Crystal, Space group, Case, Functional, Computed band gap [eV], measured
Mg2Na2PSb, P4mm, -, vdW-DF-C09, 0.8, -
Mg2Na2AsSb, P4mm, -, DFT-PBEsol, 0.7, -
Pd2InAu, Pmm2, -, DFT-HSE06, 0.0, -
Ir2Nb3Zr3, Pmm2, fixed Ti3Nb3Ir2 cell, LAK, 0.0, -
GaN, P42/mnm, at a pressure of 4 GPa, DFT-HSE06, 3.3, GaN (P63mc) at ambient pressure: band gap = 3.39 eV (300 K)
HfRh, Cmcm, -, DFT-PBEsol, 0.0, "HfRh (phase not stated): band gap = 0 eV (a metal, no gap)"
Sn3GeSi, R3m, +3.6% shear deformation between [1-100] and [0001], HISS, 0.3, -
TiGa3InSb5, R3m, -, DFT-r2SCAN, 0.0, -
CaSrS6, P-4, -, HISS+SOC, 3.1, -
cadmoselite (CdSe), -, "(11-20) biaxial strain, ε = -0.5%", DFT-HSE06, 1.6, "unstrained CdSe (α, P63mc): band gap = 1.74 eV (298 K)"
YRbTe2, R3m, -, DFT-HSE06, 2.2, -
GaSrH5, F-43m, -, TASK, 4.1, -
CdSiN2, I-42d, -2.25% biaxial strain in the (001) plane, PBE0, 3.8, -
Mo2Ti2CN3, Imm2, -, rSCAN, 0.0, -
Al4P3As, P-4m2, "(001) biaxial strain, ε = +2%", DFT-HSE06, 2.0, -
ZnHgCd2Te4, P-4m2, -, DD-r2SCANH, 1.3, -